* bare alpha-Al₂O₃ (0001), F atom (bonded to C; one of 4 alike) of intact adsorbed hexafluoroacetylacetone (enol), areal coverage of 0.73 per square nanometer: PBEsol ΔSCF on r2SCAN+rVV10 geometries (remark: its lab check passed, but had no case like this; at best metastable, as a reacted form is lower; a bond of the surface opens) F 1s core-level binding energy (CLBE, from the surface's pre-adsorption vacuum level, aligned to one measured peak) 694.08 eV